Simulation summary

Q: What does LAK on r2SCAN geometries give for an O atom (bonded to 2 In, 1 Ga and 1 Zn; 3.83 Å from the defect) at interstitial H (charge -1; as H on metal; nearest metals Zn at 1.6 Å, Zn at 1.7 Å, Zn at 2.9 Å, Zn at 3.1 Å and In at 3.3 Å) in low-density non-crystalline InGaZnO₄ (mass density 5.53 g/cm³) (remark: such values missed their lab check; a learned potential made the glass; usually not the lowest form at this charge)?
A: The quadrupole coupling C_Q of ¹⁷O is 3.35 MHz.